First-principles data

In4TeSe2S (P3m1) was studied in PBE+D3(BJ), where its bulk modulus K equals 25 GPa.
NbTaS4 (No. 187) (+1.6% biaxial strain in the (0001) plane) was studied in rVV10, where its lowest Γ-point phonon frequency excluding acoustic modes (imaginary reported as negative) equals 29.30 cm-1.
Ir3CoTi4Sb4 (No. 215) was studied in PBEsol, where its lowest Γ-point phonon frequency excluding acoustic modes (imaginary reported as negative) equals 97.45 cm-1 and its optical anisotropy Δn (n_e − n_o) equals 0.000.
Within r2SCAN, PdCo2IrSi8 (No. 123) is found to have a DOS within ~0.4 eV of E_F of 0.268 states/eV per atom.
Within PBEsol, In4O4SSe (No. 47) (-1% biaxial strain in the (001) plane) is found to have a cell volume per atom of 17.2 Å³ per atom.
Within LDA, Al2NAs (No. 31) (+1% uniaxial strain along [100]) is found to have a longest Al–neighbour distance in the first coordination sphere of 1.982 Å and a mean lateral strain ε_lat of -0.276 %.
Li2PbMgP2O8 (P-3) (+1.6% uniaxial strain along [11-20]) was studied in PBE, where its E(ε) − E(0) equals 1.077 meV per atom and its stress along the uniaxial loading direction (positive for tension) equals 1.966 GPa.
Within rVV10, a nanosheet of BiSbSeTe2 (+4% biaxial strain in its plane) (remark: doubtful) is found to have an electron affinity χ of 5.28 eV.
Within WC, SnZn2Hg (No. 216) (at 2 GPa) (remark: doubtful) is found to have a DOS within ~0.2 eV of E_F of 0.374 states/eV per atom.
Within PBE, PbHfBa2O6 (No. 123) is found to have a formation energy of -2.48 eV/atom.
Sn5S4Se (No. 71) was studied in LDA, where its formation energy equals -0.46 eV/atom.
BiKO2 (No. 166) (at 5 GPa) was studied in r2SCAN, where its average electron effective mass equals 0.36 m₀.
Within HSE06@PBE, In2YN3 (No. 71) (+1.6% biaxial strain in the (001) plane, other dimensions held) is found to have a calculated E_g^dir of 1.219 eV.
HfZrO4 (P-4m2) (-1.5% uniaxial strain along [001]) was studied in PET-OMAD-S (machine-learned potential), where its cell volume per atom equals 10.9 Å³ per atom.
CoRuSi4 (No. 123) (at 16 GPa) was studied in PBE, where its calculated bandgap equals 0.00 eV.
Within RPBE, AlCu2Mo (No. 216) is found to have a cell volume per atom of 14.2 Å³ per atom.